With r²SCAN + SOC, we obtain for hole-type charge carriers in LiAgV2O4F4 in P2/c, #13 (remark: The holes are so heavy that they may hop rather than move in bands, which the calculation assumes) a Seebeck coefficient at 900 K (doping 1e+18 per cm³) of 900 μV/K, a Seebeck coefficient at 900 K (doping 1e+19 per cm³) of 704 μV/K, a Seebeck coefficient at 900 K (doping 1e+20 per cm³) of 506 μV/K and a Seebeck coefficient at 900 K (doping 1e+21 per cm³) of 308 μV/K. Calculations on mobile electrons in SrZnOTe in P63mc, #186 with HSE06 + SOC yield a Seebeck coefficient at 900 K (doping 1e+18 per cm³) of -490 μV/K, a Seebeck coefficient at 900 K (doping 1e+19 per cm³) of -302 μV/K and a Seebeck coefficient at 900 K (doping 1e+20 per cm³) of -186 μV/K. With r²SCAN + SOC, we obtain for mobile electrons in YInO3 in R-3c, #167 a Seebeck coefficient at 900 K (doping 1e+18 per cm³) of -533 μV/K, a Seebeck coefficient at 900 K (doping 1e+19 per cm³) of -336 μV/K and a Seebeck coefficient at 900 K (doping 1e+20 per cm³) of -155 μV/K. With HSE06, we obtain for hole-type charge carriers in SmCuPb in P63mc, #186 a Seebeck coefficient at 900 K (doping 1e+18 per cm³) of -27 μV/K, a Seebeck coefficient at 900 K (doping 1e+19 per cm³) of -26 μV/K, a Seebeck coefficient at 900 K (doping 1e+20 per cm³) of -24 μV/K and a Seebeck coefficient at 900 K (doping 1e+21 per cm³) of 15 μV/K. With HSE06 + SOC, we obtain for mobile electrons in BaCa4Se5 in C2/m, #12 a Seebeck coefficient at 900 K (doping 1e+18 per cm³) of -632 μV/K, a Seebeck coefficient at 900 K (doping 1e+19 per cm³) of -434 μV/K, a Seebeck coefficient at 900 K (doping 1e+20 per cm³) of -242 μV/K and a Seebeck coefficient at 900 K (doping 1e+21 per cm³) of -77 μV/K. Calculations on mobile electrons in SrTiO3 in Imma, #74 with HSE06 + SOC yield a Seebeck coefficient at 900 K (doping 1e+18 per cm³) of -751 μV/K, a Seebeck coefficient at 900 K (doping 1e+19 per cm³) of -553 μV/K, a Seebeck coefficient at 900 K (doping 1e+20 per cm³) of -356 μV/K and a Seebeck coefficient at 900 K (doping 1e+21 per cm³) of -169 μV/K. Calculations on hole-type charge carriers in tetragonal HfH2 with r²SCAN + SOC (remark: The undoped crystal's own electrons and holes change the coefficient by 10 μV/K or more up to 10²¹ per cm³ at 300 K, up to 10²¹ at 600 K and up to 10²¹ at 900 K, and the second set's often at heavier doping and lower temperature too. Those values, of which some even have their sign reversed, hang on the overlap, and on giving electrons and holes the same relaxation time. r2SCAN can close a real gap. HSE06 gives these bands no gap) yield a Seebeck coefficient at 900 K (doping 1e+18 per cm³) of -17 μV/K, a Seebeck coefficient at 900 K (doping 1e+19 per cm³) of -17 μV/K, a Seebeck coefficient at 900 K (doping 1e+20 per cm³) of -17 μV/K and a Seebeck coefficient at 900 K (doping 1e+21 per cm³) of -13 μV/K. Calculations on holes in Sb2TeS5 in Cmcm with r²SCAN + SOC (remark: The undoped crystal's own electrons and holes change the coefficient by 10 μV/K or more up to 10¹⁹ per cm³ at 600 K and up to 10²⁰ at 900 K, and the second set's often at heavier doping and lower temperature too. Those values, of which some even have their sign reversed, hang on the gap, and on giving electrons and holes the same relaxation time. r2SCAN usually makes a gap too narrow. HSE06 gives these bands a gap of 0.65 eV) yield a Seebeck coefficient at 900 K (doping 1e+18 per cm³) of -211 μV/K, a Seebeck coefficient at 900 K (doping 1e+19 per cm³) of -134 μV/K, a Seebeck coefficient at 900 K (doping 1e+20 per cm³) of 250 μV/K and a Seebeck coefficient at 900 K (doping 1e+21 per cm³) of 132 μV/K. Calculations on hole-type charge carriers in ZnSe with HSE06 + SOC yield a Seebeck coefficient at 900 K (doping 1e+18 per cm³) of 663 μV/K, a Seebeck coefficient at 900 K (doping 1e+19 per cm³) of 466 μV/K, a Seebeck coefficient at 900 K (doping 1e+20 per cm³) of 274 μV/K and a Seebeck coefficient at 900 K (doping 1e+21 per cm³) of 125 μV/K. With r²SCAN + SOC, we obtain for holes in Li2TiSiO5 in P4/nmm a Seebeck coefficient at 900 K (doping 1e+18 per cm³) of 726 μV/K, a Seebeck coefficient at 900 K (doping 1e+19 per cm³) of 528 μV/K, a Seebeck coefficient at 900 K (doping 1e+20 per cm³) of 333 μV/K and a Seebeck coefficient at 900 K (doping 1e+21 per cm³) of 164 μV/K. With HSE06 + SOC, we obtain for mobile electrons in Ga(IO3)3 in P63, #173 a Seebeck coefficient at 900 K (doping 1e+18 per cm³) of -724 μV/K, a Seebeck coefficient at 900 K (doping 1e+19 per cm³) of -526 μV/K, a Seebeck coefficient at 900 K (doping 1e+20 per cm³) of -329 μV/K and a Seebeck coefficient at 900 K (doping 1e+21 per cm³) of -138 μV/K. With r²SCAN + SOC, we obtain for hole-type charge carriers in Sc2TiRh5B2 in P4/mbm, #127 (remark: The undoped crystal's own electrons and holes change the coefficient by 10 μV/K or more up to 10²¹ per cm³ at 300 K, up to 10²¹ at 600 K and up to 10²¹ at 900 K, and the second set's often at heavier doping and lower temperature too. Those values, of which some even have their sign reversed, hang on the overlap, and on giving electrons and holes the same relaxation time. r2SCAN can close a real gap) a Seebeck coefficient at 900 K (doping 1e+18 per cm³) of -11 μV/K, a Seebeck coefficient at 900 K (doping 1e+19 per cm³) of -11 μV/K, a Seebeck coefficient at 900 K (doping 1e+20 per cm³) of -11 μV/K and a Seebeck coefficient at 900 K (doping 1e+21 per cm³) of -10 μV/K.